Simulation summary

At the HSE06 ΔSCF on r2SCAN+rVV10 geometries level, a C atom (in CHF2; bonded to H and 2 F, and to O of the surface) of reacted CF2 (turned into CHF2 (with H from the slab, on Hf and O)) on amorphous HfO2 with 6.7 OH per nm² (coverage 0.84 per nm²) (remark: its lab check passed, but had no case like this; one small patch, and a learned potential made the glass; other products may be lower) shows a C 1s binding energy (referenced to the vacuum level of the adsorbate-free surface, calibrated to one measured line) of 295.32 eV.
At the PBEsol ΔSCF on r2SCAN+rVV10 geometries level, a C atom (in CHF2; bonded to H and 2 F, and to N of the surface) of reacted CF2 (turned into CHF2 (with H from the slab, on N)) on NH2/H-terminated Si(100)-(2×1) (one of each per dimer, all NH2 on the same side of the dimer row) (areal coverage of 0.85 per square nanometer) (remark: other products may be lower; less sure, as electrons probably drifted into a level that the hole pulls down) shows a C 1s binding energy (referenced to the vacuum level of the adsorbate-free surface, calibrated to one measured line) of 294.29 eV.
At the r2SCAN ΔSCF on r2SCAN+rVV10 geometries level, a C atom (in C12H28HfO4; bonded to H, O and 2 C; C-O 1.48 Å, C-C 1.51 Å) of reacted Hf(OiPr)4 (split into C9H21HfO3 (on O) and C3H7O (on Si)) on am-SiO2 with a surface OH concentration of 4.1 per nm² (areal coverage of 0.34 per square nanometer) (remark: its lab check passed, but had no case like this; one small patch, and a learned potential made the glass; the surface is metastable, as it has a lower form; other products may be lower) shows a C 1s binding energy (referenced to the vacuum level of the adsorbate-free surface, calibrated to one measured line) of 292.14 eV.
At the PBEsol ΔSCF on r2SCAN+rVV10 geometries level, a C atom (bonded to 3 H and C; one of 4 alike) of intact adsorbed Ti(OEt)4 on surface-hydroxylated (0001) α-Al2O3 (areal density of bridging OH = 15.3 nm⁻²) (areal coverage of 0.73 per square nanometer) (remark: its lab check passed, but had no case like this) shows a C 1s binding energy (referenced to the vacuum level of the adsorbate-free surface, calibrated to one measured line) of 289.61 eV.
At the PBEsol ΔSCF on r2SCAN+rVV10 geometries level, a C atom (bonded to 3 H and C; one of 4 alike) of intact adsorbed Si(OEt)4 on clean W(110) (areal coverage of 0.88 per square nanometer) (remark: its lab check passed, but had no case like this; partly dissociated, with a bond stretched by over 18%; at best metastable, as a reacted form is lower) shows a C 1s core-level binding energy (CLBE, Fermi-level reference, aligned to one measured peak) of 285.05 eV.